{"compound": "bare Ru(0001) surface", "system": "O atom (bonded to C, and to Ru of the surface) of intact adsorbed CF3COOH, coverage = 0.99/nm2", "method": "r²SCAN on r²SCAN+rVV10 geometries", "Bader atomic charge q(O) in the electronic ground state [e]": -1.08, "Bader charge of O with the core hole (hole charge included) [e]": -0.71, "adsorbate Bader electron gain in the core-hole state (overstates charge transfer)": 0.66}
{"compound": "Ir", "space_group": "Fm-3m, cubic", "system": "freestanding 1.35 nm (100) film, 7 monolayers", "method": "r2SCAN meta-GGA", "relaxed d_1,2 (top layer = 1) [angstrom]": 1.822, "relaxed d_2,3 (top layer = 1) [angstrom]": 1.941, "relaxed d_3,4 (top layer = 1) [angstrom]": 1.928}
{"compound": "near-interface interstitial H atom in the pseudomorphic Al0.25Ga0.75N-on-GaN(0001) stack", "system": "2.5 Å into the Al0.25Ga0.75N from interface 1, the Ga face, (0001), of GaN against Al0.25Ga0.75N, bonded to 1 N at charge +1, bonded to 3 Ga at charge -1", "method": "HSE06 hybrid DFT", "remark": "one site in one model; this method missed its lab check; includes rebonding", "ΔQ (+1/-1) [amu^½ Å]": 7.2}
{"compound": "gaseous WF", "system": "name: tungsten monofluoride", "method": "ωB97M-V//ωB97X-D3(BJ)", "multiplicity of the electronic ground state": 6}
{"compound": "the reaction Mo(N(CH3)2)4(g) + 3 Zn(C2H5)2(g) → Mo(s) + 3 Zn(g) + HN(CH3)2(g) + 15/2 C2H4(g) + 3 HCN(g) + 7 H2(g)", "method": "RPBE//rev-vdW-DF2", "remark": "this method missed its lab check, putting depositions too far uphill", "reaction energy without zero-point or thermal corrections [eV]": 9.93, "Gibbs free energy change at 200 °C for gaseous reactants and products each at 1 bar [eV]": -3.19, "Gibbs free energy change at 300 °C for gaseous reactants and products each at 1 bar [eV]": -5.51, "Gibbs free energy change at 400 °C for gaseous reactants and products each at 1 bar [eV]": -7.83}
{"compound": "4-atom Ru cluster on the bare m-HfO2(-111) surface", "system": "best structure from the search, no reaction with the substrate", "method": "HSE06+D3(BJ)//r²SCAN+rVV10", "remark": "the same calculation in r2SCAN+rVV10 missed its lab check; the program warned about an electronic state", "average energy per atom needed to remove all atoms of the cluster from the surface to vacuum as free atoms [eV]": 3.51, "ΔE of fission into supported clusters of size 2 and 2 [eV]": 2.28}
{"compound": "amorphous indium gallium zinc oxide with an atomic ratio of In:Ga:Zn = 1:1:2", "system": "Zn atom (neighbours O at 2.01, 2.06, 2.06, 2.13 and 2.18 Å; nearest metal Ga at 2.99 Å), no defects, quench #3", "method": "r2SCAN meta-GGA", "remark": "not checked against measurements; a learned potential made the glass", "initial-state Zn 1s core-level binding energy shift relative to the Zn average in the defect-free film [eV]": 0.12}
{"compound": "Y-doped monoclinic Hf0.5Zr0.5O2 (P21/c) with Y on 6.25% of cation sites and charge-compensating vacancies on 1.56% of O sites", "system": "epitaxial constraint: polar phase (001), biaxial strain +2%, orientation of lowest energy for this phase, 1 SQS, Hf15Zr15Y2O63", "method": "DFT-LDA", "remark": "not checked against measurements", "shortest pseudocubic lattice parameter [angstrom]": 5.112, "middle pseudocubic lattice parameter [angstrom]": 5.118, "maximum pseudocubic lattice parameter [angstrom]": 5.311}